Simulation summary

ZnCuYAs₂(11-20) slab (space group P3m1), ZnCuYAs2-terminated, with ZnCuYAs2 beneath by r2SCAN => specific surface energy 0.9 J/m2
Rh₅TiSc₂B₂(110) slab (space group P4/mbm), terminated by a half-occupied layer of Ti, with ScRh₂ beneath by r2SCAN => specific surface energy 2.5 J/m2